DFT results

Task: estimate the TASK result for a neutral Cs interstitial in Cs2AgAs (space group Cmcm) (32-atom cell).
Answer: computed widest gap near the Fermi level 1.806 eV and computed gap between filled and empty levels 0.000 eV

Task: estimate the r2SCAN meta-GGA result for Fe2Ir5Ni2 (space group C2/m) (remark: not the ground state).
Answer: shortest distance between two atoms 2.584 Å

Q: What does r2SCAN meta-GGA give for the (100) surface of Al5AsSb4 (space group Imm2) (6.4 Å film)?
A: The surface energy is 0.70 J/m2.

Q: What does DFT (PBEsol) give for sulfur at the carbon position (SC) (6-fold site) in Al<sub>6</sub>C<sub>3</sub>N<sub>2</sub> (space group #166) (1 in 12)?
A: The substitution energy is 1.21 eV.

Task: estimate the DFT (PBEsol) result for a (010)-oriented surface of germanium dioxide (GeO<sub>2</sub>) (space group #9) (13.4 Å film) (remark: doubtful: the cells may differ in a second way, such as a distortion that only some of them made, so their differences needn't come from the stated change).
Answer: ionization potential 7.48 eV

Task: estimate the PET-OMat-S (machine-learned potential) result for TiTaAl<sub>2</sub>C<sub>4</sub> (space group #12).
Answer: volume 10.3 Å³/atom

Q: What does r2SCAN meta-GGA give for a neutral missing tin atom (VSn) in Pt<sub>5</sub>SnP (space group #123) (28-atom cell, from the pure elements)?
A: The formation energy is 1.12 eV.

Task: estimate the r²SCAN+D3(BJ) result for Na2UI6 (space group R-3) (remark: doubtful: the run may have ended in a false, metastable or unconverged electronic or spin state).
Answer: largest spin moment on one atom 2.133 μB